AlB3PSb2As in Pm by GGA-PBEsol (remark: doubtful: the cell and its end members may not have kept one structure) -> energy of mixing from AlB3PAs3 and AlB3PSb3 in the Pm structure -41.40 meV/atom